[r²SCAN+U] triclinic Ca₁₆Mo₁₅SiO₄₈ in P-1, #2: B_0 = 181 GPa
[r2SCAN meta-GGA] Heusler LiPd2Ge in Fm-3m: B_0 = 135 GPa
[r2SCAN meta-GGA] AgRh2S4 in Fd-3m: B_0 = 108 GPa
[r2SCAN meta-GGA] tetragonal Nb₅Si₃ in I4/mcm, #140: B_0 = 201 GPa
[r2SCAN meta-GGA] orthorhombic Fe₂Co₅Al in Pbam, #55: B_0 = 183 GPa
[r2SCAN meta-GGA] monoclinic Sc₄GeSe₃ in P2/c, #13: B_0 = 83 GPa
[r²SCAN+rVV10] YMoO3 in Pnma: B_0 = 195 GPa
[r²SCAN+rVV10] CuPdAsSe2 in Cmc21: B_0 = 97 GPa